| Formula | Case | Functional | Spacing between the facing atomic planes of layers 1 and 2 (from the bottom) [Å] | Spacing between the facing atomic planes of layers 2 and 3 (from the bottom) [Å] | Spacing between the facing atomic planes of layers 3 and 4 (from the bottom) [Å] | Spacing between the facing atomic planes of layers 4 and 5 (from the bottom) [Å] | Spacing between the facing atomic planes of layers 5 and 6 (from the bottom) [Å] |
|---|---|---|---|---|---|---|---|
| a 6-layer stack of WS2 in AbA BcB CaC AbA CaC BcB stacking | sites lettered from the bottom, anions in capitals | r²SCAN+rVV10 | 3.130 | 3.119 | 3.117 | 3.118 | 3.129 |